First-principles data

transition-state theory on rev-vdW-DF2//r2SCAN+rVV10 run on (101)-oriented α-cristobalite SiO₂ with 4.9 single surface silanol groups per square nanometer, etch step (*O)2Si(OH)2 + H2O(g) → (*O)Si(OH)3 + *OH (H2O breaking the Si-O back bond; once the site has reacted with 1 H2O), 1.63 nm² supercell (remark: r2SCAN+rVV10 missed its lab check on barriers; a higher saddle may lie on the way) finished: log10(r/s⁻¹) for barrier crossing per vacant site from the gas at 1 Torr and 250 °C = -4.8, log10(r/s⁻¹) for barrier crossing per vacant site from the gas at 1 Torr and 600 °C = -2.3, log₁₀[k(25 °C)/s⁻¹] for reaction from the adsorbed complex = -9.3, log₁₀[k(250 °C)/s⁻¹] for reaction from the adsorbed complex = -0.2, log₁₀[k(600 °C)/s⁻¹] for reaction from the adsorbed complex = 4.6
transition-state theory on RPBE//r2SCAN+rVV10 run on Si(110)-H surface, reaction SnH4(g) + H* → SnH3* + H2(g) (exchange with a surface group; the molecule's Sn atom gives one of its own H atoms to the leaving group, and takes the surface's) at a surface Si atom, surface cell area 1.25 nm² (remark: not checked against measurements) finished: log10(rate/s⁻¹) per free site from the gas at 1 Torr, 400 °C = -10.8, log10(rate/s⁻¹) per free site from the gas at 1 Torr, 600 °C = -7.2, log10(rate/s⁻¹) per free site from the gas at 1 Torr, 800 °C = -4.9, log10(rate/s⁻¹) per free site from the gas at 1 Torr, 1000 °C = -3.3